wolframite-type nickel tungstate, (010) facet, film thickness 16.9 Å; PBEsol (remark: not the ground state); γ<sub>surf</sub>: 1.1 J/m^2
orthorhombic CsAuTe (Pmma, No. 51), (001) facet, film thickness 7.3 Å; r²SCAN+D4+SOC (remark: doubtful: it includes the strain energy of another functional's geometry); γ<sub>surf</sub>: 0.1 J/m^2